Relaxed structures from a DFT study of a Ge vacancy near the interface of SiO2 on Ge(001)

They can include metastable forms and reference structures, such as a clean host or a free molecule. Learned potentials proposed many of the starting structures, and made any amorphous part.

A periodic cell (Ge95H4O71Si30), relaxed in r2SCAN:
200
Lattice="11.3532 0 0 0 11.3532 0 -0.0758 -0.4005 28.642" pbc="T T T"
O 8.075 7.912 0.02
O 11.299 5.733 0.416
O 5.635 11.225 0.417
Ge 9.842 10.132 0.629
Ge 6.899 6.884 0.835
Ge 10.253 4.396 0.924
Ge 6.689 1.133 1.076
Ge 1.997 1.867 1.133
Ge 3.646 3.711 1.074
Ge 4.496 10.07 1.115
Ge 1.139 6.803 1.172
Ge 8.407 5.491 2.216
Ge 11.18 8.598 2.177
Ge 0.054 2.763 2.336
Ge 8.449 11.28 2.277
Ge 5.455 2.756 2.406
Ge 5.623 8.337 2.374
Ge 2.85 -0.01 2.459
Ge 2.708 5.479 2.468
Ge 9.822 7.059 3.604
Ge 9.885 1.345 3.667
Ge 6.978 4.142 3.729
Ge 1.316 9.85 3.685
Ge 7.09 9.797 3.72
Ge 4.168 6.949 3.778
Ge 1.316 4.144 3.929
Ge 4.219 1.357 3.966
Ge 8.448 2.74 5.114
Ge 11.295 11.273 5.125
Ge 5.557 5.548 5.247
Ge 11.24 5.657 5.187
Ge 2.713 8.373 5.165
Ge 8.475 8.383 5.151
Ge 5.662 11.201 5.202
Ge 2.775 2.818 5.39
Ge 9.843 4.164 6.544
Ge 4.189 9.782 6.547
Ge 9.891 9.823 6.521
Ge 1.318 1.302 6.606
Ge 7.068 1.306 6.554
Ge 7.037 6.994 6.554
Ge 1.371 6.946 6.688
Ge 4.099 4.32 6.901
Ge 5.634 2.711 8.031
Ge 11.277 2.761 7.983
Ge 8.436 5.56 7.975
Ge 5.599 8.365 7.974
Ge 11.278 8.415 8.028
Ge 2.769 11.213 7.961
Ge 8.471 11.226 7.995
Ge 1.546 4.275 9.033
Ge 4.09 6.743 9.005
Ge 9.891 1.305 9.349
Ge 7.021 9.795 9.349
Ge 4.195 1.264 9.384
Ge 7.065 4.124 9.414
Ge 9.86 6.962 9.405
Ge 1.367 9.815 9.406
Ge 2.833 8.266 10.634
Ge 2.737 2.747 10.694
Ge 0.038 5.493 10.677
Ge 5.554 5.559 10.704
Ge 11.294 -0.079 10.794
Ge 8.486 2.677 10.796
Ge 8.417 8.395 10.801
Ge 5.609 11.182 10.796
Ge 4.206 4.086 12.133
Ge 9.956 4.078 12.146
Ge 1.399 6.958 12.105
Ge 7.05 1.248 12.175
Ge 1.375 1.318 12.208
Ge 6.972 6.962 12.178
Ge 4.184 9.719 12.158
Ge 9.828 9.875 12.161
Ge 2.807 5.519 13.541
Ge 8.467 5.498 13.486
Ge 11.315 8.469 13.45
Ge 5.645 2.648 13.572
Ge 2.757 11.158 13.599
Ge 8.413 -0.126 13.69
Ge 11.311 2.685 13.687
Ge 5.57 8.36 13.67
Ge 9.933 6.972 14.759
Ge 7.099 4.067 14.945
Ge 4.183 1.245 14.987
Ge 1.353 4.215 15.035
Ge 9.861 1.27 15.132
Ge 4.134 6.931 15.072
Ge 1.35 9.745 15.061
Ge 6.973 9.778 15.112
Ge 0.38 6.173 16.184
Ge 8.703 8.444 16.225
Ge 3.055 2.989 16.266
Ge 5.506 5.295 16.3
Ge 2.239 7.845 16.323
Ge 8.803 3.065 16.396
Ge 5.54 -0.113 16.506
Ge 11.02 10.897 16.474
H 9.881 4.135 16.558
O 4.277 4.141 16.846
O 9.946 9.54 16.808
O 6.627 1.006 17.342
O 10.868 6.063 17.747
O 8.279 7.632 17.727
O 2.454 2.339 17.813
O 6.46 5.676 17.764
H 2.526 8.186 17.783
O 4.604 10.438 17.809
O 8.381 2.721 18.092
O 5.715 8.095 18.102
O -0.045 -0.028 18.181
Si 6.944 7.076 18.428
Si 7.05 1.949 18.591
O 1.267 4.51 18.719
Si 5.183 9.388 18.908
O 5.895 2.994 18.975
Si 2.236 3.284 19.102
Si 0.158 5.596 19.154
O 8.964 10.589 19.318
Si 10.568 10.738 19.505
O 3.584 3.964 19.642
O 6.424 10.005 19.713
O 7.297 1.11 19.943
O 0.837 6.878 19.88
O 11.08 9.254 19.886
O 7.282 7.02 20.033
O 4.073 8.894 19.957
Si 5.089 3.755 20.124
O 10.406 4.922 20.106
Si 7.649 10.912 20.19
O 1.639 2.417 20.33
O 5.62 5.224 20.457
O 10.868 0.388 20.738
Si 0.521 8.193 20.77
Si 6.9 5.89 21.142
O 9.565 2.638 21.194
Si 9.591 4.252 21.319
O 8.086 4.808 21.279
Si 3.422 8.413 21.346
O 1.882 8.897 21.302
O 5.129 2.979 21.547
O 3.392 6.788 21.471
O 1.697 4.561 21.822
O 7.876 10.654 21.764
Si 10.461 1.46 21.868
Si 1.641 2.913 21.876
O 11.09 7.692 22.105
O 0.382 2.18 22.549
Si 2.691 5.703 22.46
O 6.5 6.4 22.64
O 4.211 9.099 22.584
O 10.32 4.607 22.729
O 2.903 2.441 22.752
Si 4.276 3.283 22.892
Si 8.202 0.075 23.146
O 9.691 0.682 23.061
O 3.897 4.846 23.137
O 7.199 1.318 23.387
O 1.791 6.583 23.482
O 4.882 0.159 23.56
Si 0.39 7.41 23.569
Si 4.374 10.02 23.907
O 5.125 2.743 24.134
O 8.337 5.355 24.144
Si 5.821 1.293 24.225
Si 9.924 5.156 24.191
Si 7.073 6.334 24.166
O 0.651 8.839 24.267
O 10.701 6.549 24.448
O 7.992 10.382 24.358
O 7.564 7.819 24.539
O 2.932 10.187 24.603
O 5.515 9.397 24.888
Si 7.116 9.254 25.111
Si 1.663 9.509 25.319
O 10.227 4.154 25.431
O 6.138 5.758 25.384
O 6.106 1.033 25.805
O 8.301 2.47 26.094
O 0.838 10.593 26.209
O 2.248 8.343 26.279
Si 9.204 3.718 26.611
H 9.601 7.833 26.679
O 7.521 9.294 26.69
Si 6.871 2.086 26.772
O 6.009 3.476 26.848
Si 6.537 5.014 26.791
O 8.169 4.951 26.95
Si 8.636 8.504 27.575
Si 0.828 10.874 27.81
Si 2.447 8.365 27.876
O 9.938 3.267 27.973
O 1.699 0.851 28.105
O 5.934 5.794 28.088
O 7.173 1.499 28.232
H 3.922 3.658 28.279
O 3.94 8.819 28.273
O 2.057 6.918 28.44
O 10.751 -0.298 28.542
O 1.455 9.518 28.498

A periodic cell (Ge95H4O71Si30), relaxed in r2SCAN:
200
Lattice="11.3532 0 0 0 11.3532 0 -0.0758 -0.4005 28.642" pbc="T T T"
O 8.129 7.859 -0.001
O 0 5.718 0.402
O 5.66 11.23 0.405
Ge 9.841 10.134 0.652
Ge 6.928 6.871 0.829
Ge 10.285 4.395 0.903
Ge 6.706 1.137 1.081
Ge 2.014 1.863 1.123
Ge 3.663 3.718 1.09
Ge 4.517 10.063 1.072
Ge 1.153 6.808 1.192
Ge 8.438 5.476 2.185
Ge 11.183 8.6 2.188
Ge 0.063 2.757 2.326
Ge 5.649 8.347 2.349
Ge 8.456 11.291 2.303
Ge 5.473 2.744 2.41
Ge 2.867 11.312 2.404
Ge 2.718 5.487 2.487
Ge 9.82 7.042 3.604
Ge 9.904 1.347 3.701
Ge 7.041 4.134 3.703
Ge 7.096 9.794 3.742
Ge 1.336 9.865 3.686
Ge 4.192 6.981 3.772
Ge 4.225 1.291 3.919
Ge 1.332 4.123 3.919
Ge 11.231 5.635 5.143
Ge 8.466 2.736 5.156
Ge 5.64 5.558 5.156
Ge 2.752 8.449 5.158
Ge 8.483 8.382 5.163
Ge 5.673 11.204 5.223
Ge 11.313 11.275 5.153
Ge 2.78 2.71 5.298
Ge 7.059 1.304 6.613
Ge 4.23 4.16 6.624
Ge 9.867 4.194 6.576
Ge 1.332 7.009 6.571
Ge 7.037 6.989 6.564
Ge 9.896 9.825 6.557
Ge 4.176 9.871 6.634
Ge 1.343 1.303 6.659
Ge 11.318 2.776 8.042
Ge 2.76 5.557 8.015
Ge 8.45 5.576 8.001
Ge 5.598 8.393 7.978
Ge 11.311 8.43 8.018
Ge 8.485 11.238 8.003
Ge 2.784 -0.016 8.146
Ge 5.606 2.719 8.07
Ge 9.906 1.303 9.398
Ge 7.057 4.16 9.415
Ge 4.212 6.969 9.393
Ge 9.868 6.992 9.397
Ge 7.012 9.818 9.366
Ge 1.445 4.11 9.522
Ge 1.344 9.848 9.462
Ge 4.141 1.497 9.692
Ge 8.465 2.69 10.796
Ge 5.581 5.51 10.827
Ge 11.287 5.541 10.844
Ge 2.796 8.39 10.797
Ge 8.412 8.399 10.847
Ge 5.603 -0.151 10.867
Ge 11.307 -0.051 10.884
Ge 4.061 3.829 11.801
Ge 1.566 1.445 11.991
Ge 7.078 1.231 12.208
Ge 9.899 4.056 12.226
Ge 1.381 6.974 12.185
Ge 6.991 6.953 12.222
Ge 9.823 9.871 12.184
Ge 4.171 9.788 12.272
Ge 2.79 5.358 13.428
Ge 5.566 2.615 13.506
Ge 11.295 8.475 13.522
Ge 2.673 -0.139 13.617
Ge -0.001 2.591 13.611
Ge 8.425 5.476 13.563
Ge 8.412 -0.152 13.736
Ge 5.566 8.346 13.689
Ge 9.916 6.948 14.79
Ge 7.025 4.001 14.935
Ge 4.162 1.231 14.988
Ge 1.326 4.14 14.992
Ge 4.134 6.821 14.966
Ge 9.899 1.236 15.126
Ge 1.371 9.727 15.112
Ge 6.963 9.749 15.148
Ge 0.382 6.114 16.155
Ge 3.039 2.97 16.275
Ge 5.475 5.253 16.308
Ge 2.263 7.749 16.266
Ge 8.704 8.421 16.267
Ge 8.782 3.018 16.367
Ge 5.517 -0.127 16.521
H 9.799 4.153 16.505
Ge 11.026 10.871 16.514
O 9.938 9.524 16.848
O 4.203 4.166 16.891
O 6.613 0.982 17.357
O 10.884 6.019 17.727
H 2.639 7.996 17.728
O 2.429 2.308 17.815
O 6.423 5.674 17.762
O 8.276 7.597 17.759
O 4.577 10.438 17.829
O 8.382 2.696 18.076
O 5.716 8.111 18.091
O 11.28 -0.026 18.218
Si 6.918 7.067 18.433
Si 7.055 1.93 18.595
O 1.302 4.511 18.719
Si 5.165 9.384 18.919
O 5.905 2.981 18.983
Si 2.222 3.249 19.109
Si 0.168 5.573 19.143
O 8.943 10.55 19.349
Si 10.546 10.719 19.534
O 3.579 3.873 19.691
O 6.391 10.009 19.741
O 0.826 6.864 19.871
O 11.074 9.238 19.897
O 7.308 1.101 19.952
O 7.232 7.015 20.042
O 4.061 8.859 19.959
Si 5.095 3.712 20.149
O 10.415 4.888 20.088
Si 7.631 10.899 20.213
O 1.57 2.403 20.324
O 5.6 5.192 20.47
O 10.837 0.361 20.775
Si 0.515 8.172 20.773
Si 6.88 5.872 21.145
O 9.551 2.627 21.206
Si 9.587 4.242 21.307
O 8.086 4.81 21.258
O 1.875 8.871 21.312
Si 3.414 8.385 21.354
O 3.383 6.761 21.481
O 5.166 2.949 21.579
O 1.681 4.541 21.83
O 7.852 10.648 21.788
Si 10.441 1.449 21.892
Si 1.617 2.894 21.872
O 11.084 7.663 22.105
Si 2.68 5.676 22.469
O 0.367 2.166 22.569
O 6.488 6.378 22.647
O 4.207 9.073 22.59
O 2.899 2.408 22.71
O 10.317 4.608 22.713
Si 4.267 3.248 22.897
O 9.665 0.683 23.09
O 3.882 4.811 23.141
Si 8.18 0.068 23.17
O 7.173 1.307 23.414
O 1.783 6.56 23.492
O 4.872 0.125 23.59
Si 0.381 7.389 23.571
Si 4.367 9.982 23.922
O 8.33 5.33 24.138
O 5.078 2.706 24.164
Si 9.919 5.14 24.18
Si 7.071 6.313 24.168
Si 5.798 1.268 24.255
O 0.635 8.822 24.265
O 7.975 10.368 24.378
O 10.689 6.534 24.451
O 7.569 7.796 24.543
O 2.926 10.143 24.618
O 5.508 9.354 24.9
Si 7.111 9.226 25.124
Si 1.644 9.48 25.326
O 10.231 4.13 25.41
O 6.139 5.737 25.388
O 6.101 1.016 25.833
O 8.308 2.452 26.09
O 0.83 10.574 26.215
O 2.208 8.304 26.289
Si 9.215 3.701 26.598
H 9.649 7.884 26.679
O 7.514 9.263 26.703
Si 6.884 2.07 26.783
Si 6.548 4.998 26.795
O 6.022 3.46 26.863
O 8.18 4.934 26.942
Si 8.655 8.503 27.583
Si 0.831 10.867 27.814
Si 2.459 8.363 27.877
O 9.965 3.263 27.955
O 1.697 0.852 28.094
O 5.95 5.785 28.09
O 7.216 1.491 28.241
O 3.962 8.838 28.216
H 3.945 3.681 28.3
O 2.114 6.927 28.494
O 1.472 9.517 28.504
O 10.76 -0.306 28.558

A periodic cell (Ge95H4O71Si30, charge +1, net moment 1 μB), relaxed in r2SCAN:
200
Lattice="11.3532 0 0 0 11.3532 0 -0.0758 -0.4005 28.642" pbc="T T T"
O 8.086 7.895 0.014
O 11.304 5.756 0.426
O 5.632 11.227 0.405
Ge 9.838 10.131 0.633
Ge 6.903 6.87 0.816
Ge 10.266 4.406 0.904
Ge 6.69 1.131 1.064
Ge 1.998 1.857 1.114
Ge 3.646 3.705 1.067
Ge 4.495 10.054 1.069
Ge 1.139 6.824 1.193
Ge 8.413 5.484 2.198
Ge 11.165 8.618 2.206
Ge 0.051 2.756 2.322
Ge 5.625 8.332 2.346
Ge 8.444 11.28 2.283
Ge 5.453 2.74 2.404
Ge 2.838 11.302 2.408
Ge 2.698 5.467 2.462
Ge 9.813 7.041 3.604
Ge 9.889 1.349 3.673
Ge 7.011 4.131 3.7
Ge 4.163 6.945 3.741
Ge 7.083 9.784 3.712
Ge 1.315 9.876 3.726
Ge 4.198 1.287 3.912
Ge 1.305 4.129 3.915
Ge 8.47 2.732 5.133
Ge 2.72 8.373 5.14
Ge 11.291 -0.021 5.192
Ge 5.591 5.549 5.165
Ge 11.21 5.637 5.168
Ge 8.466 8.381 5.153
Ge 5.658 11.185 5.191
Ge 2.755 2.716 5.304
Ge 7.003 6.985 6.535
Ge 4.151 9.795 6.539
Ge 9.896 9.818 6.538
Ge 7.078 1.286 6.551
Ge 9.84 4.19 6.587
Ge 1.358 6.92 6.638
Ge 1.289 1.425 6.745
Ge 4.181 4.153 6.652
Ge 5.645 2.693 7.978
Ge 8.388 5.573 7.974
Ge 5.576 8.379 7.951
Ge 11.292 8.4 7.995
Ge 2.748 11.224 7.987
Ge 8.478 11.221 7.971
Ge 2.678 5.405 8.201
Ge 11.304 3 8.252
Ge 9.877 1.334 9.345
Ge 7.013 9.794 9.328
Ge 4.197 1.278 9.361
Ge 7.03 4.125 9.411
Ge 4.187 6.946 9.361
Ge 9.847 6.955 9.361
Ge 1.343 9.818 9.418
Ge 11.323 5.329 10.552
Ge 2.747 2.79 10.662
Ge 11.27 -0.063 10.795
Ge 8.436 2.66 10.8
Ge 5.602 5.544 10.809
Ge 2.789 8.364 10.776
Ge 8.416 8.393 10.808
Ge 5.595 11.176 10.815
Ge 1.368 6.845 12.039
Ge 9.918 4.046 12.149
Ge 7.034 1.225 12.187
Ge 1.378 1.348 12.179
Ge 4.199 4.067 12.167
Ge 7.001 6.973 12.223
Ge 4.169 9.772 12.229
Ge 9.82 9.87 12.159
Ge 11.282 8.399 13.408
Ge 8.471 5.497 13.522
Ge 2.739 -0.159 13.632
Ge 5.635 2.609 13.606
Ge 2.797 5.503 13.554
Ge 8.411 -0.136 13.71
Ge 11.299 2.679 13.687
Ge 5.565 8.368 13.698
Ge 9.928 6.958 14.787
Ge 4.162 1.244 15.027
Ge 7.092 4.043 14.953
Ge 1.336 4.21 15.044
Ge 1.32 9.711 15.016
Ge 9.858 1.264 15.143
Ge 4.123 6.933 15.078
Ge 6.964 9.78 15.129
Ge 0.381 6.175 16.207
Ge 8.686 8.437 16.241
Ge 3.036 2.992 16.292
Ge 5.501 5.29 16.305
Ge 2.236 7.857 16.329
Ge 8.798 3.055 16.422
Ge 5.527 -0.122 16.534
Ge 11.012 10.876 16.471
H 9.866 4.137 16.58
O 4.26 4.152 16.844
O 9.921 9.539 16.812
O 6.608 1.013 17.345
O 8.268 7.624 17.736
O 2.446 2.331 17.83
O 6.467 5.659 17.756
O 10.859 6.056 17.754
H 2.525 8.239 17.777
O 4.596 10.415 17.821
O 8.369 2.707 18.109
O 5.697 8.064 18.105
O -0.027 -0.048 18.168
Si 6.936 7.058 18.439
Si 7.031 1.943 18.609
O 1.234 4.483 18.728
Si 5.185 9.364 18.919
O 5.879 2.992 18.984
Si 2.225 3.277 19.124
Si 0.142 5.585 19.168
O 8.976 10.611 19.311
Si 10.581 10.735 19.503
O 3.572 3.984 19.625
O 6.45 9.975 19.684
O 0.835 6.866 19.877
O 11.079 9.244 19.874
O 7.27 1.092 19.951
O 7.282 7 20.037
O 4.083 8.885 19.977
Si 5.068 3.757 20.131
O 10.378 4.922 20.107
Si 7.654 10.898 20.187
O 1.659 2.403 20.357
O 5.607 5.222 20.462
O 10.89 0.387 20.729
Si 0.518 8.186 20.765
O 9.564 2.623 21.19
Si 6.892 5.875 21.152
Si 9.576 4.237 21.323
O 8.066 4.781 21.286
O 1.878 8.889 21.296
Si 3.417 8.404 21.362
O 5.091 2.975 21.549
O 3.385 6.78 21.484
O 1.696 4.552 21.833
O 7.874 10.627 21.757
Si 10.463 1.447 21.866
Si 1.639 2.904 21.903
O 11.081 7.685 22.096
Si 2.685 5.697 22.476
O 0.373 2.173 22.56
O 6.495 6.396 22.645
O 4.198 9.091 22.601
O 10.312 4.601 22.725
O 2.891 2.438 22.797
Si 4.266 3.279 22.913
O 9.69 0.656 23.047
Si 8.201 0.051 23.139
O 3.89 4.844 23.158
O 7.197 1.294 23.376
O 1.776 6.58 23.488
O 4.87 0.152 23.572
Si 0.375 7.409 23.563
Si 4.365 10.012 23.923
O 5.141 2.737 24.136
O 8.327 5.34 24.145
Si 5.824 1.28 24.223
Si 9.917 5.156 24.185
Si 7.065 6.321 24.171
O 0.635 8.844 24.249
O 10.681 6.555 24.44
O 7.992 10.361 24.353
O 7.555 7.801 24.559
O 2.926 10.174 24.626
O 5.511 9.39 24.899
Si 7.112 9.243 25.116
Si 1.641 9.5 25.314
O 10.232 4.157 25.424
O 6.127 5.736 25.383
O 6.12 1.02 25.802
O 8.311 2.464 26.091
O 0.815 10.584 26.207
O 2.198 8.318 26.276
Si 9.209 3.718 26.6
H 9.619 7.844 26.682
O 7.521 9.291 26.696
Si 6.884 2.071 26.768
Si 6.534 4.996 26.787
O 6.014 3.456 26.859
O 8.166 4.942 26.951
Si 8.638 8.5 27.572
Si 0.817 10.872 27.803
Si 2.437 8.367 27.864
O 9.956 3.276 27.96
O 1.686 0.855 28.088
O 5.929 5.779 28.084
O 7.2 1.482 28.228
O 3.943 8.827 28.219
H 3.932 3.664 28.278
O 2.077 6.931 28.478
O 1.456 9.524 28.496
O 10.749 -0.298 28.555

A periodic cell (Ge95H4O71Si30, charge +1, net moment 1 μB), relaxed in r2SCAN:
200
Lattice="11.3532 0 0 0 11.3532 0 -0.0758 -0.4005 28.642" pbc="T T T"
O 8.103 7.866 0.036
O 11.289 5.725 0.42
O 5.617 11.198 0.401
Ge 9.81 10.115 0.618
Ge 6.878 6.858 0.799
Ge 10.242 4.376 0.89
Ge 6.626 1.12 1.098
Ge 1.971 1.841 1.107
Ge 3.627 3.679 1.091
Ge 4.469 10.036 1.063
Ge 1.111 6.79 1.206
Ge 8.38 5.445 2.165
Ge 11.128 8.584 2.198
Ge 0.016 2.726 2.313
Ge 5.601 8.312 2.334
Ge 8.412 11.271 2.266
Ge 2.806 11.289 2.401
Ge 5.374 2.693 2.485
Ge 2.67 5.434 2.48
Ge 9.752 7.005 3.584
Ge 9.859 1.317 3.676
Ge 6.99 4.109 3.687
Ge 4.146 6.929 3.731
Ge 7.051 9.775 3.697
Ge 1.294 9.852 3.688
Ge 1.261 4.093 3.923
Ge 4.09 1.246 3.993
Ge 8.461 2.727 5.142
Ge 5.59 5.518 5.141
Ge 2.71 8.389 5.105
Ge 8.427 8.351 5.132
Ge 11.161 5.59 5.163
Ge 5.633 11.168 5.201
Ge 11.254 11.271 5.171
Ge 2.587 2.668 5.416
Ge 1.312 6.972 6.543
Ge 7 6.953 6.525
Ge 4.149 9.77 6.538
Ge 9.856 9.77 6.52
Ge 7.065 1.269 6.552
Ge 4.177 4.113 6.59
Ge 9.85 4.123 6.627
Ge 1.065 1.307 6.879
Ge 5.629 2.688 7.974
Ge 2.764 5.562 7.963
Ge 8.427 5.559 8.003
Ge 5.604 8.378 7.976
Ge 11.286 8.396 7.982
Ge 2.74 11.199 8.005
Ge 8.512 11.228 7.955
Ge 10.164 1.374 9.022
Ge 1.312 4.09 9.279
Ge 4.196 1.262 9.377
Ge 7.052 4.111 9.387
Ge 4.216 6.951 9.379
Ge 9.86 6.976 9.401
Ge 1.375 9.773 9.421
Ge 7.04 9.813 9.351
Ge 8.628 2.672 10.628
Ge 11.319 -0.052 10.729
Ge 5.633 -0.148 10.792
Ge 2.759 2.7 10.76
Ge 5.626 5.527 10.804
Ge 11.312 5.527 10.77
Ge 2.831 8.375 10.8
Ge 8.434 8.413 10.801
Ge 7.145 1.267 12.095
Ge 9.838 9.917 12.137
Ge 1.373 1.294 12.23
Ge 4.216 4.094 12.186
Ge 9.924 4.07 12.168
Ge 1.411 6.971 12.165
Ge 7.015 6.981 12.217
Ge 4.214 9.803 12.237
Ge 5.712 2.648 13.54
Ge 8.47 5.5 13.528
Ge -0.027 8.513 13.465
Ge 2.818 5.528 13.582
Ge 2.772 -0.151 13.662
Ge 8.437 -0.101 13.68
Ge 11.313 2.691 13.693
Ge 5.593 8.381 13.692
Ge 9.943 6.999 14.758
Ge 4.234 1.283 15
Ge 7.099 4.068 14.971
Ge 1.353 4.218 15.048
Ge 9.866 1.288 15.149
Ge 4.151 6.96 15.091
Ge 1.36 9.775 15.096
Ge 6.994 9.805 15.116
Ge 0.39 6.194 16.186
Ge 8.714 8.463 16.236
Ge 3.076 3.017 16.276
Ge 5.507 5.311 16.31
Ge 2.249 7.867 16.341
Ge 8.806 3.078 16.425
Ge 5.552 -0.109 16.522
Ge 11.023 10.925 16.509
H 9.879 4.154 16.582
O 9.982 9.535 16.8
O 4.238 4.216 16.881
O 6.661 0.99 17.348
O 6.497 5.692 17.74
O 10.865 6.06 17.732
O 8.289 7.662 17.737
O 2.458 2.331 17.797
H 2.543 8.197 17.801
O 4.604 10.437 17.808
O 8.38 2.727 18.114
O 5.72 8.102 18.097
O 11.277 -0.005 18.215
Si 6.954 7.092 18.427
Si 7.052 1.94 18.606
O 1.283 4.517 18.683
Si 5.172 9.384 18.917
O 5.873 2.97 18.959
Si 2.213 3.266 19.094
Si 0.156 5.579 19.14
O 8.943 10.568 19.339
Si 10.547 10.722 19.531
O 3.563 3.897 19.683
O 6.398 10.007 19.736
O 0.826 6.859 19.87
O 4.052 8.872 19.944
O 11.074 9.233 19.863
O 7.291 1.105 19.958
O 7.283 7.02 20.027
Si 5.087 3.735 20.125
O 10.403 4.881 20.07
Si 7.632 10.905 20.216
O 1.551 2.413 20.295
O 5.608 5.22 20.399
O 10.844 0.34 20.786
Si 0.504 8.174 20.761
Si 6.887 5.869 21.111
O 9.555 2.609 21.178
O 8.07 4.782 21.23
Si 9.575 4.223 21.285
Si 3.403 8.389 21.339
O 1.864 8.874 21.298
O 3.372 6.764 21.461
O 5.179 2.994 21.564
Si 1.611 2.896 21.848
O 1.668 4.544 21.808
O 7.855 10.653 21.789
Si 10.441 1.443 21.889
O 11.061 7.668 22.087
Si 2.665 5.68 22.449
O 0.37 2.164 22.555
O 6.477 6.372 22.606
O 4.197 9.074 22.574
O 2.907 2.409 22.662
O 10.297 4.589 22.695
Si 4.263 3.261 22.876
O 9.653 0.698 23.093
O 3.865 4.819 23.128
Si 8.173 0.072 23.176
O 7.149 1.295 23.427
O 1.763 6.563 23.468
O 4.838 0.12 23.595
Si 0.354 7.378 23.553
Si 4.351 9.969 23.915
O 5.06 2.706 24.146
O 8.303 5.316 24.111
Si 7.057 6.315 24.127
Si 9.892 5.121 24.16
Si 5.766 1.263 24.256
O 0.602 8.807 24.256
O 10.668 6.511 24.43
O 7.976 10.369 24.384
O 7.571 7.795 24.49
O 2.913 10.099 24.624
O 5.504 9.343 24.881
Si 7.106 9.211 25.097
O 6.114 5.762 25.35
Si 1.618 9.452 25.317
O 10.182 4.106 25.392
O 6.046 1.019 25.842
O 8.25 2.436 26.121
O 0.807 10.553 26.204
O 2.153 8.268 26.291
Si 9.168 3.692 26.586
H 9.615 7.798 26.681
O 7.498 9.215 26.683
Si 6.808 2.088 26.791
O 5.959 3.487 26.821
Si 6.508 5.015 26.752
O 8.138 4.933 26.923
Si 8.631 8.456 27.565
Si 0.798 10.846 27.799
O 9.931 3.264 27.94
Si 2.409 8.339 27.875
O 5.911 5.811 28.046
O 1.668 0.828 28.084
O 3.913 8.823 28.208
O 7.078 1.562 28.285
H 3.974 3.644 28.32
O 10.727 -0.316 28.544
O 2.078 6.908 28.516
O 1.425 9.496 28.502
